Formula, Symmetry, System, Method, Remark, Result
La4RuAu3, Pmm2, -, r2SCAN, -, volume 26.7 A^3/atom
Au2Al (001), Pnma, 17.7 Å film, HSEsol, -, D(E) averaged from about 0.2 eV below to about 0.2 eV above EF 0.246 states/eV per atom
BaCaCdAs2 (100), Cmc2_1, 4.4 Å film, PBEsol, -, surface formation energy 0.79 J/m^2
Fe3Ge, Pm-3m, "(311) surface, 6.5 Å film", HSE06, -, work function 4.34 eV
ordered In0.5Ga0.5N, Pc, "neutral vacant gallium site (site 1 of 2), 32-atom cell", PBEsol, -, computed electronic gap between occupied and empty levels 0.000 eV
ThSe2Cl2, C2/m, "2D sheet, 3 layers", HSE06+D3(BJ), -, electron affinity (EA) 4.14 eV
ordered In0.2Ga0.8As0.8Sb0.2, Imm2, -, r2SCAN, -, computed direct band gap 0.297 eV
ordered Mg0.5Hg0.5I, R-3m, -, SevenNet-l3i5 (machine-learned potential), doubtful: it relaxed to a cell whose proportions differ from the given one's by over 8%, volume 48.3 A^3/atom
Zr6RuInSi, P-6, -, r2SCAN+SOC, -, "D(E) averaged from about 0.4 eV below to about 0.4 eV above EF 1.020 states/eV per atom; E_mix (ref. Zr6RuSi2 and Zr6RuIn2, both P-62m) -9.555 meV per atom"
CaLaCuGa, F-43m, -, PET-MAD-S 1.6 (machine-learned potential), -, aggregate compressional wave velocity VP 3.819 km s⁻¹; isotropic aggregate VS 2.092 km s⁻¹; θD from elastic constants 239.6 K
LaCuZr2N4, P21/m, -, HSE06, -, computed largest gap near EF 0.910 eV; computed electronic gap between occupied and empty levels 0.910 eV
ordered Sc0.625In0.25Al0.125N, P2/m, -, DD-PBE0, -, computed largest gap near EF 2.098 eV; computed electronic gap between occupied and empty levels 2.098 eV